{"formula": "HfTi4NbN6", "sg": "P3m1", "case": "neutral Hf-on-Ti antisite (site 1 of 4), 48-atom cell, from the pure elements", "xc": "PBEsol", "formation energy [eV]": 0.27}
{"formula": "InPtTi6", "sg": "Pm-3, cubic", "case": "neutral C_i center, 32-atom host supercell, chemical potentials taken from the elemental phases", "xc": "PBEsol", "formation energy [eV]": 0.77}
{"formula": "In2AuBaSi", "sg": "I4mm, tetragonal", "case": "neutral V_Ba center, 25-atom host supercell, chemical potentials taken from the elemental phases", "xc": "r2SCAN", "remark": "doubtful", "formation energy [eV]": 3.48}
{"formula": "BiSnLa6", "sg": "P4/mmm, tetragonal", "case": "neutral Sn_Bi center, 32-atom host supercell, chemical potentials taken from the elemental phases", "xc": "r2SCAN+SOC", "remark": "doubtful: it includes the strain energy of another functional's geometry", "formation energy [eV]": 0.11}
{"formula": "NiPtCo4", "sg": "P6/mmm, hexagonal", "case": "neutral Co_Pt center, 36-atom host supercell, chemical potentials taken from the elemental phases", "xc": "r2SCAN", "formation energy [eV]": 0.70}
{"formula": "MnHfAs2O8", "sg": "I-4m2", "case": "neutral Mn-on-As antisite (site 2 of 2), 36-atom cell, from the pure elements", "xc": "r2SCAN", "remark": "not the ground state", "formation energy [eV]": -0.49}
{"formula": "Y2Pt8P", "sg": "Cm", "case": "neutral Pt vacancy (site 5 of 5), 33-atom cell, from the pure elements", "xc": "SevenNet-0 (machine-learned potential)", "formation energy [eV]": 1.04}
{"formula": "MoZr2Si6", "sg": "C222, orthorhombic", "case": "neutral V_Zr center, 36-atom host supercell, chemical potentials taken from the elemental phases", "xc": "PBEsol", "formation energy [eV]": 4.22}
{"formula": "Ga2In3Ba3", "sg": "P6_3/mmc, hexagonal", "case": "neutral N_i center, 32-atom host supercell, chemical potentials taken from the elemental phases", "xc": "r2SCAN+SOC", "remark": "doubtful: it includes the strain energy of another functional's geometry", "formation energy [eV]": -0.22}
{"formula": "Ga2PAs", "sg": "P2_1/m, monoclinic", "case": "neutral V_Ga center (next to 1 As, 1 Ga and 2 P), 32-atom host supercell, chemical potentials taken from the elemental phases", "xc": "PBEsol+D3", "remark": "doubtful: it includes the strain energy of another functional's geometry", "formation energy [eV]": 2.69}
{"formula": "In8P4As3Sb", "sg": "P3m1, trigonal", "case": "neutral V_In center (site 1 of 8), 48-atom host supercell, chemical potentials taken from the elemental phases", "xc": "PBEsol", "formation energy [eV]": 3.76}
{"formula": "PbMgSSe", "sg": "P2/m, monoclinic", "case": "neutral Mg_Pb center (next to 2 S and 4 Se), 32-atom host supercell, chemical potentials taken from the elemental phases", "xc": "vdW-DF-C09", "remark": "doubtful: it includes the strain energy of another functional's geometry", "formation energy [eV]": -1.43}
{"formula": "Pd12Y3La", "sg": "P4/mmm, tetragonal", "case": "neutral V_Pd center (site 3 of 5), 32-atom host supercell, chemical potentials taken from the elemental phases", "xc": "r2SCAN+SOC", "remark": "doubtful: it includes the strain energy of another functional's geometry", "formation energy [eV]": 1.73}
{"formula": "Ti2MoPd", "sg": "Fm-3m", "case": "neutral N interstitial, 32-atom cell, from the pure elements", "xc": "MS0", "remark": "doubtful: it includes the strain energy of another functional's geometry", "formation energy [eV]": -0.13}
{"formula": "NaPSe3", "sg": "P-1, triclinic", "case": "neutral V_Na center, 30-atom host supercell, chemical potentials taken from the elemental phases", "xc": "PBEsol", "formation energy [eV]": 2.80}
{"formula": "Ba2Au4GaGe3", "sg": "P-4m2", "case": "neutral Ba vacancy, 30-atom cell, from the pure elements", "xc": "PBEsol", "formation energy [eV]": 3.76}
{"formula": "MoWV14", "sg": "Cmmm, orthorhombic", "case": "neutral W_V center (site 2 of 6), 32-atom host supercell, chemical potentials taken from the elemental phases", "xc": "r2SCAN", "formation energy [eV]": -0.09}
{"formula": "IrCr5", "sg": "P4/mmm, tetragonal", "case": "neutral V_Cr center (13-fold site), Cr-rich environment, 24 atoms per supercell", "xc": "SevenNet-l3i5 (machine-learned potential)", "formation energy [eV]": 1.72}
{"formula": "Sc2PBi", "sg": "R-3m, rhombohedral", "case": "neutral O_i center, 28-atom host supercell, chemical potentials taken from the elemental phases", "xc": "r2SCAN", "formation energy [eV]": -1.74}
{"formula": "PtTa", "sg": "Pmma, orthorhombic", "case": "neutral V_Pt center (site 1 of 2), Ta-rich environment, 24 atoms per supercell", "xc": "HSE06", "remark": "doubtful: it includes the strain energy of another functional's geometry", "formation energy [eV]": 2.39}
{"formula": "InZr6Hf", "sg": "P4/mmm, tetragonal", "case": "neutral Hf_i center, 32-atom host supercell, chemical potentials taken from the elemental phases", "xc": "PET-OMAD-S (machine-learned potential)", "formation energy [eV]": 3.17}
{"formula": "AlBa2Te4", "sg": "P2_1/m, monoclinic", "case": "neutral V_Te center (site 3 of 3), 28-atom host supercell, chemical potentials taken from the elemental phases", "xc": "r2SCAN", "remark": "doubtful: the k-mesh, or the interpolation on it, may be too coarse", "formation energy [eV]": 0.91}
{"formula": "Ga6P2AsSb3", "sg": "P1, triclinic", "case": "neutral V_Ga center (site 6 of 6), 24-atom host supercell, chemical potentials taken from the elemental phases", "xc": "LDA", "remark": "doubtful: it includes the strain energy of another functional's geometry", "formation energy [eV]": 2.30}
{"formula": "MgCd4HgS6", "sg": "Cm", "case": "neutral Hg-on-Cd antisite (site 1 of 4), 36-atom cell, from the pure elements", "xc": "HSE06", "formation energy [eV]": 1.10}